Calculated properties

Ca2PdZn3 in R-3m by r2SCAN → quadrupole coupling size (Zn) 6.02 MHz, highest NQR line (Zn) 1.80 MHz
Mg2ZnIn in Pmmm by r2SCAN → quadrupole coupling size (Zn) 2.10 MHz, highest NQR line (Zn) 0.580 MHz, field gradient Vzz (In) -2.92 ×10²¹ V/m², field gradient's asymmetry (In) 0.54, quadrupole coupling size (In) 54.5 MHz, highest NQR line (In) 8.87 MHz
RbKNa2Br4 in P2/m by r2SCAN+rVV10 → quadrupole coupling size (K) 1.50 MHz, highest NQR line (K) 0.759 MHz
CaLa2Zn9 in R-3m by r2SCAN → quadrupole coupling size (La) 36.3 MHz, highest NQR line (La) 7.77 MHz
Rb4ScSbCl12 in P4/mmm by r2SCAN+rVV10 → quadrupole coupling size (Sc) 2.20 MHz, highest NQR line (Sc) 0.472 MHz, field gradient Vzz (Sb) -1.09 ×10²¹ V/m², field gradient's asymmetry (Sb) 0.00, quadrupole coupling size (Sb) 14.3 MHz, highest NQR line (Sb) 4.29 MHz
LaAgZnAl2 in I-4m2 by r2SCAN → quadrupole coupling size (Al) 1.28 MHz, highest NQR line (Al) 0.362 MHz
Ca2CuZn in Amm2 by r2SCAN → quadrupole coupling size (Zn) 10.6 MHz, highest NQR line (Zn) 2.88 MHz
MnNi2AgN in P4/mmm by r2SCAN → quadrupole coupling size (N) 1.13 MHz, highest NQR line (N) 0.850 MHz
CuCoZrS4 in Imma by r2SCAN → quadrupole coupling size (Co) 13.3 MHz, highest NQR line (Co) 2.84 MHz, field gradient Vzz (Zr) 3.63 ×10²¹ V/m², field gradient's asymmetry (Zr) 0.26, quadrupole coupling size (Zr) 15.5 MHz, highest NQR line (Zr) 4.58 MHz
RbAg2TaS4 in Ama2 by r2SCAN+rVV10 → quadrupole coupling size (Ta) 316 MHz, highest NQR line (Ta) 67.2 MHz
Ba2Zn3In4Al in P-4m2 by r2SCAN → quadrupole coupling size (Al) 6.02 MHz, highest NQR line (Al) 1.81 MHz
CrMn2Pt9 in P4/mmm by r2SCAN → quadrupole coupling size (Mn) 2.27 MHz, highest NQR line (Mn) 0.682 MHz
MnTi2S6 in C2/m by r2SCAN+rVV10 → quadrupole coupling size (Ti) 8.98 MHz, highest NQR line (Ti) 1.92 MHz
SrIn4Ge2 in Cmmm by r2SCAN → quadrupole coupling size (Ge) 18.2 MHz, highest NQR line (Ge) 3.03 MHz
CuTiS3 in Pnma by r2SCAN → quadrupole coupling size (Ti) 11.3 MHz, highest NQR line (Ti) 2.34 MHz
BaMg2Ag2Ga2 in R-3m by r2SCAN → quadrupole coupling size (Mg) 2.08 MHz, highest NQR line (Mg) 0.623 MHz, field gradient Vzz (Ag) 5.16 ×10²¹ V/m², field gradient's asymmetry (Ag) 0.00, field gradient Vzz (Ga) -1.58 ×10²¹ V/m², field gradient's asymmetry (Ga) 0.00
Tl5SbSe4Cl2 in Amm2 by r2SCAN+rVV10 → quadrupole coupling size (Cl) 4.28 MHz, highest NQR line (Cl) 2.14 MHz
Mg2CoGa3 in Cmcm by r2SCAN → quadrupole coupling size (Co) 7.57 MHz, highest NQR line (Co) 1.55 MHz
PtC10N2H10Cl4 in C2/m by r2SCAN+rVV10 → quadrupole coupling size (Cl) 37.0 MHz, highest NQR line (Cl) 18.5 MHz
CoPtAsO6 in P-31c by r2SCAN+U → quadrupole coupling size (As) 24.9 MHz, highest NQR line (As) 12.4 MHz, field gradient Vzz (O) -11.8 ×10²¹ V/m², field gradient's asymmetry (O) 0.41, quadrupole coupling size (O) 7.33 MHz, highest NQR line (O) 2.13 MHz
Y2CrZnAs2O2 in P-4m2 by r2SCAN → quadrupole coupling size (As) 43.9 MHz, highest NQR line (As) 22.0 MHz
CaAg4Ge2 in Cmmm by r2SCAN → quadrupole coupling size (Ge) 28.1 MHz, highest NQR line (Ge) 4.68 MHz
LaHfZrN3 in P21/m by r2SCAN → quadrupole coupling size (Hf) 1241 MHz, highest NQR line (Hf) 256 MHz, field gradient Vzz (Zr) 4.83 ×10²¹ V/m², field gradient's asymmetry (Zr) 0.41, quadrupole coupling size (Zr) 20.6 MHz, highest NQR line (Zr) 5.98 MHz
CeNbO4I in C2/m by r2SCAN → quadrupole coupling size (I) 923 MHz, highest NQR line (I) 268 MHz